Simulation summary

| Compound | Case | Method | Remark | Result |
|---|---|---|---|---|
| amorphous In-Ga-Zn oxide (In:Ga:Zn = 2:1:2) | Zn atom (neighbours O at 1.95, 1.95, 2.01 and 2.08 Å; nearest metal Zn at 3.18 Å; 2.48 Å from the defect) at interstitial H (charge +1; as a hydroxyl; nearest metals Zn at 2.5 Å, Zn at 2.5 Å, Ga at 2.5 Å, In at 2.7 Å and In at 3.2 Å) | r2SCAN | such values missed their lab check; a learned potential made the glass | ⁶⁷Zn quadrupole coupling constant (C_Q) -22.2 MHz; quadrupole asymmetry parameter η 0.42 |
| amorphous In-Ga-Zn oxide (In:Ga:Zn = 1:3:6) | Zn atom (bonded to 4 O; 2.60 Å from the defect) at an O vacancy with one H 2.9 Å away (charge -1; as H on metal; the missing O was bonded to 1 Ga and 3 Zn; the metals nearest to the vacant site are Zn at 1.7 Å, Ga at 1.7 Å, Zn at 1.7 Å, Zn at 2.6 Å and Zn at 2.9 Å) | HSE06 on r2SCAN geometries | such values missed their lab check; a learned potential made the glass; metals trap two of the electrons, and in HSE06 such forms are almost never as stable as charge +1 | ⁶⁷Zn quadrupole coupling constant (C_Q) 27.3 MHz |
| indium zinc oxide (amorphous, 1 In per 3 Zn) | Zn atom (bonded to 4 O; 2.70 Å from the defect) at interstitial H (charge -1; as a hydroxyl; nearest metals Zn at 2.4 Å, Zn at 2.7 Å, Zn at 2.7 Å, In at 2.8 Å and In at 2.9 Å) | r2SCAN | such values missed their lab check; a learned potential made the glass; it may ionize in a larger cell; metals trap two of the electrons, and in HSE06 such forms are almost never as stable as charge +1; includes a lasting rearrangement of the glass | ⁶⁷Zn quadrupole coupling constant (C_Q) -12.2 MHz; quadrupole asymmetry parameter η 0.41 |
| indium zinc oxide (amorphous, 1 In per 2 Zn) | Zn atom (bonded to 4 O at 1.90 to 2.06 Å) (the higher in coupling of 2 such), undefected host, quenched structure no. 5 | LAK on r2SCAN geometries | such values missed their lab check; a learned potential made the glass | ⁶⁷Zn quadrupole coupling constant (C_Q) 23.6 MHz |
| indium zinc oxide (amorphous, 1 In per 5 Zn) | Zn atom (bonded to 4 O at 1.95 to 2.07 Å), undefected host, quenched structure no. 5 | LAK on r2SCAN geometries | such values missed their lab check; a learned potential made the glass | ⁶⁷Zn quadrupole coupling constant (C_Q) 26.1 MHz |
| amorphous In-Ga-Zn oxide (In:Ga:Zn = 5:1:6) | Zn atom (bonded to 4 O; to 5 O without the defect; 2.35 Å from the defect) at an O vacancy (charge 0; the missing O was bonded to 2 In and 2 Zn; nearest metals In at 1.6 Å, In at 1.9 Å, Zn at 2.3 Å, Zn at 2.7 Å and Zn at 2.9 Å) | r2SCAN | such values missed their lab check; a learned potential made the glass | ⁶⁷Zn quadrupole coupling constant (C_Q) 21.4 MHz; quadrupole asymmetry parameter η 0.73 |
| gallium zinc oxide (amorphous, 1 Ga per 5 Zn) | Zn atom (bonded to 4 O; 3.53 Å from the defect) at an O vacancy (charge 0; the missing O was bonded to 1 Ga and 2 Zn; nearest metals Ga at 1.5 Å, Zn at 1.5 Å, Zn at 1.8 Å, Ga at 3.1 Å and Zn at 3.2 Å) | r2SCAN | such values missed their lab check; a learned potential made the glass | ⁶⁷Zn quadrupole coupling constant (C_Q) -16.5 MHz; quadrupole asymmetry parameter η 0.56 |
| gallium zinc oxide (amorphous, 1 Ga per 2 Zn) | Zn atom (bonded to 3 O at 1.85 to 2.00 Å), undefected host, quenched structure no. 4 | r2SCAN with semicore states | such values missed their lab check; a learned potential made the glass | ⁶⁷Zn quadrupole coupling constant (C_Q) 53.4 MHz |
| gallium zinc oxide (amorphous, 2 Ga per 1 Zn) | Zn atom (bonded to 4 O; to 5 O without the defect; 2.36 Å from the defect) at interstitial H (charge -1; as a hydroxyl; nearest metals Ga at 2.2 Å, Ga at 2.2 Å, Zn at 2.4 Å, Ga at 2.9 Å and Ga at 3.1 Å) | LAK on r2SCAN geometries | such values missed their lab check; a learned potential made the glass; metals trap two of the electrons | ⁶⁷Zn quadrupole coupling constant (C_Q) 23.6 MHz |
| gallium zinc oxide (amorphous, 1 Ga per 1 Zn) | Zn atom (bonded to 4 O; 3.15 Å from the defect) at an O vacancy holding one H (charge +1; as H on metal; the missing O was bonded to 2 Ga and 2 Zn; nearest metals Ga at 1.8 Å, Ga at 2.1 Å, Zn at 2.4 Å, Zn at 2.4 Å and Zn at 3.5 Å) | HSE06 on r2SCAN geometries | such values missed their lab check; a learned potential made the glass | ⁶⁷Zn quadrupole coupling constant (C_Q) 22.5 MHz |
| amorphous In-Ga-Zn oxide (In:Ga:Zn = 1:4:1) | Zn atom (bonded to 4 O; to 5 O without the defect; 3.76 Å from the defect) at interstitial H (charge -1; as a hydroxyl; nearest metals In at 2.4 Å, Ga at 2.5 Å, Ga at 2.7 Å, In at 2.8 Å and In at 2.8 Å) | r2SCAN | such values missed their lab check; a learned potential made the glass; metals trap two of the electrons, and in HSE06 such forms are almost never as stable as charge +1; includes a lasting rearrangement of the glass | ⁶⁷Zn quadrupole coupling constant (C_Q) 13.1 MHz; quadrupole asymmetry parameter η 0.42 |
| amorphous In-Ga-Zn oxide (In:Ga:Zn = 1:2:1) | Zn atom (bonded to 4 O; 3.16 Å from the defect) at interstitial H (charge -1; as H on metal; nearest metals Ga at 1.6 Å, Zn at 2.1 Å, In at 2.8 Å, Zn at 3.0 Å and Zn at 3.2 Å) | HSE06 on r2SCAN geometries | such values missed their lab check; a learned potential made the glass; usually not the lowest form at this charge | ⁶⁷Zn quadrupole coupling constant (C_Q) 30.6 MHz |
| amorphous oxide with a metal composition of In:Ga:Zn = 1:1:2 | Zn atom (bonded to 5 O; to 4 O without the defect; 2.45 Å from the defect) at an O vacancy with one H 4.8 Å away (charge -1; as H on metal; the missing O was bonded to 1 In and 2 Zn; the metals nearest to the vacant site are In at 1.4 Å, Zn at 2.0 Å, Zn at 2.5 Å, Zn at 3.1 Å and Zn at 3.3 Å) | HSE06 on r2SCAN geometries | such values missed their lab check; a learned potential made the glass; metals trap two of the electrons, and in HSE06 such forms are almost never as stable as charge +1 | ⁶⁷Zn quadrupole coupling constant (C_Q) 31.8 MHz |
| indium zinc oxide (amorphous, 2 In per 1 Zn) | Zn atom (bonded to 4 O at 1.92 to 2.04 Å), undefected host, quenched structure no. 7 | LAK on r2SCAN geometries | such values missed their lab check; a learned potential made the glass | ⁶⁷Zn quadrupole coupling constant (C_Q) 18.4 MHz |
| amorphous oxide with a metal composition of In:Ga:Zn = 2:1:3 | Zn atom (bonded to 4 O; 3.77 Å from the defect) at interstitial H (charge -1; as a hydroxyl; nearest metals Zn at 2.5 Å, Ga at 2.7 Å, Zn at 2.7 Å, In at 2.9 Å and In at 2.9 Å) | r2SCAN | such values missed their lab check; a learned potential made the glass; it may ionize in a larger cell; metals trap two of the electrons, and in HSE06 such forms are almost never as stable as charge +1; includes a lasting rearrangement of the glass | ⁶⁷Zn quadrupole coupling constant (C_Q) 31.3 MHz; quadrupole asymmetry parameter η 0.19 |
| amorphous oxide with a metal composition of In:Ga:Zn = 1:3:2 | Zn atom (bonded to 4 O; to 5 O without the defect; 2.27 Å from the defect) at an O vacancy (charge 0; the missing O was bonded to 2 Ga and 2 Zn; nearest metals Zn at 1.5 Å, Ga at 1.5 Å, Zn at 2.3 Å, Ga at 2.3 Å and Ga at 3.5 Å) | HSE06 on r2SCAN geometries | such values missed their lab check; a learned potential made the glass; the sign means little, as η is near 1 | ⁶⁷Zn quadrupole coupling constant (C_Q) -17.4 MHz |
| amorphous In-Ga-Zn oxide (In:Ga:Zn = 3:2:1) | Zn atom (bonded to 4 O; 3.47 Å from the defect) at interstitial H (charge +1; as a hydroxyl; nearest metals In at 2.4 Å, In at 2.6 Å, Ga at 3.0 Å, In at 3.1 Å and In at 3.3 Å) | LAK on r2SCAN geometries | such values missed their lab check; a learned potential made the glass | ⁶⁷Zn quadrupole coupling constant (C_Q) -22.7 MHz |
| amorphous In-Zn oxide (In:Zn = 1:1) | Zn atom (bonded to 4 O; 2.95 Å from the defect) at an O vacancy holding two H (charge +2; as one H on metal and a hydroxyl; the missing O was bonded to 3 In; nearest metals In at 1.9 Å, In at 2.3 Å, In at 2.7 Å, Zn at 3.3 Å and Zn at 3.4 Å) | HSE06 on r2SCAN geometries | such values missed their lab check; a learned potential made the glass; includes a lasting rearrangement of the glass | ⁶⁷Zn quadrupole coupling constant (C_Q) 49.9 MHz |
| indium zinc oxide (amorphous, 5 In per 1 Zn) | Zn atom (bonded to 4 O at 1.84 to 2.05 Å), undefected host, quenched structure no. 4 | r2SCAN with semicore states | such values missed their lab check; a learned potential made the glass | ⁶⁷Zn quadrupole coupling constant (C_Q) -25.9 MHz |